formula & symmetry & functional & result & measured \\
\hline
tetragonal NaNdO$_{2}$ & No. 141 & DFT (r2SCAN) & formation energy -2.87 eV/atom & - \\
hexagonal BaSi$_{5}$ & No. 191 & a learned potential & height above the crystal of the lowest other structure that a search finds, as a learned potential alone relaxes both -104 meV per atom & - \\
NaI & Fm-3m & DFT (r2SCAN) & electronic permittivity by r2SCAN 3.16 & electronic permittivity = 2.91 (rock-salt, square of optical refractive index) \\
kyawthuite (bismuth antimonate) & - & DFT (r2SCAN) & electronic permittivity by r2SCAN 4.84 & - \\
orthorhombic HfS$_{3}$Sn & No. 62 & DFT (r2SCAN) & electronic permittivity by r2SCAN 7.96 & - \\
orthorhombic BaGa$_{3}$Pd & No. 63 & DFT (r2SCAN) & magnetic moment 0.00 μB/atom & - \\
rhombohedral Ir$_{2}$Li$_{3}$ & No. 166 & DFT (r2SCAN) & resistivity at 300 K of a square wire 8 nm wide in r2SCAN 10.9 μΩ cm & - \\
orthorhombic Ag$_{3}$I$_{3}$P$_{16}$ & No. 31 & DFT (r2SCAN) & density 3.54 g/cm³; cohesive energy 3.10 eV/atom & - \\
orthorhombic CdNaSb & No. 62 & r²SCAN+rVV10 & density 5.39 g/cm³; cohesive energy 2.18 eV/atom & - \\
hexagonal Lu$_{2}$ReTc$_{3}$ & No. 194 & DFT (r2SCAN) & formation energy -0.29 eV/atom & - \\
rhombohedral CaK$_{2}$O$_{6}$Te$_{2}$ & No. 166 & DFT (r2SCAN) & density 3.85 g/cm³; energy above competing phases 32 meV/atom; cohesive energy 4.14 eV/atom & - \\
hexagonal CGaNbZr & No. 187 & DFT (PBEsol) & resistivity at 300 K of a square wire 8 nm wide 60.5 μΩ cm & - \\